Crystal  Symmetry  Case  Method  Remark  Result  experiment
Fe5AlSi4  P4/mmm, no. 123  -  PET-OMat-S (machine-learned potential)  -  shear modulus (VRH average) 126.3 GPa; VRH-averaged elastic modulus E 318.7 GPa; elastic stiffness c11 413.8 GPa; elastic stiffness c12 132.9 GPa; elastic stiffness c13 127.7 GPa; elastic stiffness c33 404.2 GPa  -
MnNi5Ga6  Immm, no. 71  -1% isotropic strain within the (001) plane  DFT (PBEsol)  not the ground state  electronic density of states near the Fermi level (within about 0.4 eV) 0.540 states/eV per atom; spin polarization near E_F -1.26 %; largest single-site spin moment (m_max) 1.574 μ_B; total energy per atom referenced to zero strain 1.990 meV/atom; avg. in-plane stress (+ = tension) -2.687 GPa  -
Zr5W3  P4/mmm, no. 123  -  DFT (r2SCAN)  -  density 10.44 g cm⁻³; mean distance to the closest neighbouring atom 2.861 Å; unit-cell parameter a 3.401 Å; c 13.85 Å; mean distance between the Zr site and its first-shell neighbors 3.165 Å  -
Na2RbAsF6  Fm-3m, no. 225  -  DFT-LDA  -  V/N 18.2 Å3/atom  -
Nb10PdPt  C2/m, no. 12  -  DFT (r2SCAN)  -  E_form -0.19 eV/atom  -
IrSbTe  P213  +2% biaxial strain in the (111) plane  DFT (PBEsol)  -  directionally averaged hole effective mass (harmonic mean) 0.273 mₑ; avg. in-plane stress (+ = tension) 4.661 GPa  -
Cu2ZnTiS4  I-4, no. 82  -  HSE12s  -  V/N 19.4 Å3/atom  -
C24H15AsF6O8S8  P-1  -  PBEsol+D3(BJ)  doubtful: the gap is so narrow that the bands may be crossed or inverted  theoretical energy band gap 0.08 eV  -
Cu2SiTe4  I-42m, no. 121  -  DFT (r2SCAN)  -  E_form -0.07 eV/atom  -
VCu2Ge  I4/mmm, no. 139  -1% [110] uniaxial strain  MS-PBEl  -  electronic density of states near the Fermi level (within about 0.2 eV) 0.825 states/eV per atom; mean carrier speed at the Fermi energy 3.562 10⁵ m/s  -
MoWIr2Co4  Amm2  -  DFT (r2SCAN)  -  electronic density of states near the Fermi level (within about 0.2 eV) 0.492 states/eV per atom; spin polarization near E_F 15.18 %; largest single-site spin moment (m_max) 1.307 μ_B  -
Pt2GaS3  Cm, no. 8  -  MACE-MPA-0 (machine-learned potential)  -  E_form -0.37 eV/atom  -
C4H4S2  P21, no. 4  -  r2SCAN+D3(BJ)  doubtful  electron band mass 5.40 mₑ  -
2H delafossite CuAlO2  -  +1.6% [11-20] uniaxial strain  DFT (PBEsol)  -  total energy per atom referenced to zero strain 1.793 meV/atom; stress along the uniaxial loading direction (positive for tension) 4.092 GPa  -
Sc5RhPt4  P4/mmm, no. 123  -  DFT (r2SCAN)  -  theoretical energy band gap 0.00 eV  -
Au  Im-3m  -  DFT-LDA  -  electronic density of states near the Fermi level (within about 0.2 eV) 0.268 states/eV per atom; mean carrier speed at the Fermi energy 14.48 10⁵ m/s  -
FeZn  P4/mmm, no. 123  -  vdW-DF-cx+SOC  -  magnetization M 1.14 μ_B/atom  -
SrPbSn2O6  I-42m, no. 121  +1.5% isotropic strain within the (100) plane  DFT (r2SCAN)  -  directionally averaged hole effective mass (harmonic mean) 1.330 mₑ; median of the optical transition energies 7.509 eV; total energy per atom referenced to zero strain 5.161 meV/atom; avg. in-plane stress (+ = tension) 4.294 GPa  -
Ca3RuO6  C2/m  -  DFT (r2SCAN)  -  magnetization M 0.20 μ_B/atom  -
FeNi7B4  Cmm2, no. 35  +3% [001]/[010] shear strain  hybrid DFT (HSE06)  -  magnetization M 0.39 μ_B/atom  -
VTi3S4Te4  P3m1, no. 156  -  DFT-LDA  doubtful: it includes the strain energy of another functional's geometry  E_form -1.02 eV/atom  -
TiRh  P4/mmm  -  DFT (PBEsol)  -  θ_D^el 350.0 K  TiRh (phase not stated): Debye temperature = 383 K (calorimetric)
AgAlSe2  P42/m, no. 84  -  SevenNet-0 (machine-learned potential)  -  compression modulus 6 GPa  -
N  Immm  at 6 GPa  rev-vdW-DF2  -  V/N 13.4 Å3/atom  -